Calculations on NaGa3(N3)N3 (Pmn21) with HSE yield a calculated least direct gap of 3.31 eV.
With HSE, we obtain for tetragonal CeZr2GeO8 (I-42m) a calculated least direct gap of 3.51 eV.